DFT results

## amorphous Si3N4 with 4.3 NH2 and 4.3 NH per nm², surface N atom (bonded to H and Si, and to C of the adsorbate; 0.4 Å below the adsorbate-free surface's top heavy atom) beside reacted CO (inserted into a surface Si-N bond), coverage 0.86 per nm²
r2SCAN+rVV10 results
remark: one small patch, and a learned potential made the glass; the surface is metastable, as it has a lower form; other products may be lower
bond distance R(N–H): 1.01 Å
bond distance R(N–Si): 1.77 Å
bond length between surface N and adsorbate C: 1.37 Å

## dried a-SiO$_2$ slab with a free OH coverage of 1.4 nm⁻² and strained Si exposed at the surface, N atom (bonded to H and 2 Si, and to Si of the surface) of intact adsorbed SiMe3(NHSiMe3), coverage 0.69 per nm²
r2SCAN+rVV10 results
remark: one small patch, and a learned potential made the glass; the surface is metastable, as it has a lower form
bond distance R(N–H): 1.03 Å
length of the shortest nitrogen–silicon bond: 1.84 Å
longest N–Si bond length: 1.86 Å
d(N–Si_surf): 1.91 Å
vertical position with respect to the top non-H surface atom prior to adsorption: 0.3 Å